First-principles data

At the r2SCAN meta-GGA level, a Ge-on-P substitution (site 1 of 6) in In$_{4}$Ga$_{3}$P$_{6}$As in R3m, No. 160 (1 in 18) shows an energy of substitution of 1.3 eV. According to r2SCAN meta-GGA, a (1 0 0)-oriented TlSe-type InGaSe$_{2}$ surface in I4/mcm, No. 140 (12.1 Å film) has an E$_{vac}$ − E$_{F}$ of 5.2 eV. At the DFT-LDA level, a Ga-on-C substitution in eitelite Na$_{2}$MgC$_{2}$O$_{6}$ (1 in 8) shows a cell spin magnetic moment of 1 μB and a largest atomic spin magnetic moment of 0.091 μB. According to rMS-RPBEl, a neutral Ag interstitial in Au$_{3}$Ag$_{2}$ in I4/mmm, No. 139 (25-atom cell, Ag-rich) (remark: doubtful: it includes the strain energy of another functional's geometry) has an E$_{form}$ of 3.5 eV. According to r2SCAN meta-GGA, MgPt$_{2}$Al in I4/mmm, No. 139 has a length of lattice vector a of 4.094 Å, a cell length c of 7.042 Å, a theoretical density of 12.42 g/cm^3, a mean distance to the closest neighbouring atom of 2.700 Å and a minimum atomic pair distance r$_{min}$ of 2.700 Å. According to HSE06+D3(BJ), a sheet of VPt4S3Se7 in Cm (2 layers) (remark: doubtful: this k-mesh is coarse for a metal) has an electron affinity χ of 5.2 eV. According to r2SCAN meta-GGA, Nb8Cu3NiAl12 in R-3m has an E$_{f}$ of -0.5 eV/atom. According to BLYP, a (1 0 0)-oriented Ir$_{3}$Rh surface in I4/mmm, No. 139 (9.5 Å film) has a computed band gap E$_{g}$ of 0.0 eV. At the DFT (PBEsol) level, a neutral Ta-on-Mo antisite defect (14-fold site) in ZrTa$_{5}$Mo$_{6}$ in C2/m, No. 12 (24-atom cell) (remark: doubtful: it relaxed to a cell whose proportions differ from the given one's by over 8%) shows a near-Fermi-level density of states (DOS, window half-width ≈ 0.4 eV) of 0.909 states/eV per atom. According to r2SCAN meta-GGA, the (010) surface of NbMo5 in C2/m (6.7 Å film) (remark: doubtful) has a near-Fermi-level density of states (DOS, window half-width ≈ 0.2 eV) of 0.897 states/eV per atom. At the r2SCAN meta-GGA level, a neutral Ir-site vacancy in Mg$_{3}$Y$_{4}$Ir in P4/mmm, No. 123 (32-atom cell, from the pure elements) shows an E$_{form}$ of 2.1 eV. At the HSE06+D3(BJ) level, a vanadium-on-Hf substitution in HfZr$_{2}$SnSe$_{8}$ in P-3m1, No. 164 (1 in 4) (remark: doubtful: it includes the strain energy of another functional's geometry) shows an energy of substitution of 2.8 eV.